Li7Cr2O6F3 (P-1, triclinic) / r²SCAN+U / magnetic moment 0.00 μB per atom
Zr3Tc2Hg (P4/mmm) / r2SCAN / magnetic moment 0.00 μB per atom